## O8 Ti3 V1 in Pm, #6, neutral missing O atom (Va(O)) (site 6 of 8), 24 atoms per supercell
DFT (PBE) results
theoretical max. energy gap near E_F: 2.232 eV
theoretical E_gap (HOMO-LUMO): 0.000 eV